* Sc2FePt (Fm-3m), substitutional Al on the Fe site, site fraction 1/8: PBEsol+SOC electronic density of states near the Fermi level (within about 0.4 eV) 0.575 states/eV per atom, highest spin magnetic moment among all atomic sites 0.682 μB, maximum absolute m_orb over all atomic sites 0.019 μB
* Zr2TiMoC4 (C2/m), neutral Zr-on-Ti antisite defect, simulation box of 32 atoms: r²SCAN electronic density of states near the Fermi level (within about 0.4 eV) 0.320 states/eV per atom
* Fe7B3 (P63mc), neutral B-on-Fe antisite defect (site 1 of 3), simulation box of 40 atoms: HSE06 electronic density of states near the Fermi level (within about 0.4 eV) 0.271 states/eV per atom, electron spin polarization in an energy window around E_F -27.89 %, total spin magnetic moment of the cell 67.12 μB, highest spin magnetic moment among all atomic sites 2.882 μB
* TiPdNiSn (F-43m), neutral Ni-on-Pd antisite defect, simulation box of 32 atoms: r²SCAN electronic density of states near the Fermi level (within about 0.4 eV) 0.610 states/eV per atom
* SrAu2AgZn2 (P-3m1), neutral Sr vacancy, simulation box of 36 atoms: vdW-DF2 (remark: doubtful) electronic density of states near the Fermi level (within about 0.4 eV) 0.369 states/eV per atom
* La8P3NS3 (R-3m), substitutional Cl on the S site, site fraction 1/6: r2SCAN+SOC electronic density of states near the Fermi level (within about 0.4 eV) 0.601 states/eV per atom
* FeRh4ZnSn2 (P4/mmm): PBEsol electronic density of states near the Fermi level (within about 0.4 eV) 0.669 states/eV per atom, electron spin polarization in an energy window around E_F -56.17 %, highest spin magnetic moment among all atomic sites 3.155 μB
* Ta3WTi2C6 (P-1): r2SCAN+SOC electronic density of states near the Fermi level (within about 0.4 eV) 0.325 states/eV per atom
* γ-TiAl (P4/mmm), Pb substituting for Ti, 1 in 16: mTASK electronic density of states near the Fermi level (within about 0.4 eV) 0.665 states/eV per atom
* TiVMo2N4 (P3m1): LDA electronic density of states near the Fermi level (within about 0.4 eV) 0.524 states/eV per atom
* CaPtAl (Pbcm), neutral Pt-on-Ca antisite defect, simulation box of 24 atoms: BEEF-vdW electronic density of states near the Fermi level (within about 0.4 eV) 0.434 states/eV per atom
* WTiO4 (I-4m2), F substituting for O (next to 2 Ti and 1 W), 5% F: r²SCAN electronic density of states near the Fermi level (within about 0.4 eV) 0.257 states/eV per atom
* Ti3V2C5 (C2/m): HSE06 electronic density of states near the Fermi level (within about 0.4 eV) 0.260 states/eV per atom
* Sr2Cu3InSn4 (P-4m2): r2SCAN+SOC electronic density of states near the Fermi level (within about 0.4 eV) 0.313 states/eV per atom
* Nb4WC2N3 (P3m1), Si substituting for C (site 2 of 2), 12.5% Si: HSE06 electronic density of states near the Fermi level (within about 0.4 eV) 0.263 states/eV per atom
* Ti2GaC MAX phase, substitutional vanadium on the Ga site, site fraction 1/8: HSE06 electronic density of states near the Fermi level (within about 0.4 eV) 0.348 states/eV per atom, electron spin polarization in an energy window around E_F 3.40 %, total spin magnetic moment of the cell 2.979 μB, highest spin magnetic moment among all atomic sites 2.472 μB
* CuGeAsSe (R3m): PBEsol electronic density of states near the Fermi level (within about 0.4 eV) 0.192 states/eV per atom
* Hf3Zr3CN5 (Pmm2), neutral Hf-on-Zr antisite defect (site 3 of 3), simulation box of 24 atoms: PBEsol electronic density of states near the Fermi level (within about 0.4 eV) 0.270 states/eV per atom
* Ta5GaB2 (Fmmm), substitutional N on the B site, site fraction 1/8: r2SCAN+D3(BJ) electronic density of states near the Fermi level (within about 0.4 eV) 0.387 states/eV per atom
* TaTi6Nb5Al12 (I4mm): BEEF-vdW electronic density of states near the Fermi level (within about 0.4 eV) 0.704 states/eV per atom
* Ba4CuAu2Zn (Cm): LDA electronic density of states near the Fermi level (within about 0.4 eV) 0.754 states/eV per atom
* Mg2Pt5Au (Pbam): PBEsol electronic density of states near the Fermi level (within about 0.4 eV) 0.739 states/eV per atom
* Hf2Zn3Ga (Pmm2), neutral Hf vacancy (next to 2 Ga, 2 Hf and 10 Zn), simulation box of 36 atoms: r²SCAN electronic density of states near the Fermi level (within about 0.4 eV) 0.421 states/eV per atom
* NiAlO4 (Pmmm): r²SCAN electronic density of states near the Fermi level (within about 0.4 eV) 0.475 states/eV per atom, electron spin polarization in an energy window around E_F -76.17 %, highest spin magnetic moment among all atomic sites 0.352 μB
* Y8GaAl2 (P-1), neutral Al interstitial, 33-atom cell: PBEsol electronic density of states near the Fermi level (within about 0.4 eV) 1.013 states/eV per atom
* Sc2NiGa (P4/mmm), neutral Ni-on-Ga antisite defect, simulation box of 32 atoms: r2SCAN+rVV10 electronic density of states near the Fermi level (within about 0.4 eV) 0.593 states/eV per atom
* Sc3S4 (Cmmm), P substituting for S (4-fold site), 12.5% P: BEEF-vdW electronic density of states near the Fermi level (within about 0.4 eV) 0.203 states/eV per atom
* ordered Ta0.5Nb0.5C (P31m), neutral Ta vacancy (3-fold site), simulation box of 36 atoms: MVS electronic density of states near the Fermi level (within about 0.4 eV) 0.379 states/eV per atom
* L12 NbCo3 (Pm-3m): r²SCAN electronic density of states near the Fermi level (within about 0.4 eV) 0.835 states/eV per atom
* Ti2InN (R3m): HSE12 electronic density of states near the Fermi level (within about 0.4 eV) 0.359 states/eV per atom
* Ni3In (Pm-3m): LDA electronic density of states near the Fermi level (within about 0.4 eV) 1.267 states/eV per atom, electron spin polarization in an energy window around E_F -24.72 %, highest spin magnetic moment among all atomic sites 0.219 μB
* TaPt4 (C2/m), neutral Ta vacancy, 30-atom cell: r²SCAN electronic density of states near the Fermi level (within about 0.4 eV) 0.948 states/eV per atom